Simulation summary

r2SCAN+rVV10 predicts that Br6GeInSc (P312) has a mean Bader charge (Sc) of 1.91 e, a mean Bader charge (In) of 0.79 e, a mean Bader charge (Ge) of 1.03 e and a mean Bader charge (Br) of -0.62 e.
DFT (r2SCAN) predicts that LaAuZn2Al (Imm2) has an electrons per atom (filled shells, Zn 3d) of 9.9, a band centre from the Fermi level (filled shells, Zn 3d) of -7.34 eV, an electrons per atom (filled shells, Al 3p) of 2.8 and a band centre from the Fermi level (filled shells, Al 3p) of -2.69 eV.
r2SCAN+U predicts that CrF6Gd (R-3) has a net magnetic moment of 0.50 μB per atom.
DFT (r2SCAN) predicts that Co2MnSi (P4/mmm) has a log moment slope with log volume of 0.31 and a hydrostatic bulk modulus of 231 GPa.
DFT (r2SCAN) gives MoPd3 (R-3m) a resistivity times mean free path along worst axis of 12.4 ×10⁻¹⁶ Ω m².
hybrid DFT (HSE06) predicts that Ag2MgP2S6 (C2/c) has a calculated band gap of 3.56 eV.
r2SCAN shifted to the HSE06 gap + SOC predicts that AlBe2LiTe4 (I-42m) has a refractive index at long wavelengths of 2.55, an electronic permittivity of 6.48, a refractive index at 589 nm of 2.72, a birefringence at long wavelengths of 0.022, a birefringence at 589 nm of 0.028 and an onset of direct absorption at 1 per μm of 3.32 eV.
DFT (r2SCAN) predicts that BaGa4PdPt2 (R-3m) has a wavelength (dip in reflectance) of 420 nm and a reflectance (dip in reflectance) of 33 %.
hybrid DFT (HSE06) predicts that Cu3NaO12V4 (Im-3) has a calculated least direct gap of 1.25 eV.
DFT (r2SCAN) gives Nb8Ta (I4/mmm) a states at Fermi level with spin-orbit coupling of 1.40 per eV per atom and a cohesive energy with spin-orbit coupling of 6.48 eV/atom.
hybrid DFT (HSE06) predicts that Ba3Ge2MnO8 (P-3m1) has a calculated least direct gap of 4.44 eV.
DFT (r2SCAN) predicts that YbMo2Al4 (I4/mmm) has a field gradient Vzz (Mo) of -10.7 ×10²¹ V/m², a field gradient's asymmetry (Mo) of 0.00, a quadrupole coupling size (Mo) of 5.70 MHz, a highest NQR line (Mo) of 1.71 MHz, a field gradient Vzz (Al) of -3.08 ×10²¹ V/m² and a field gradient's asymmetry (Al) of 0.35.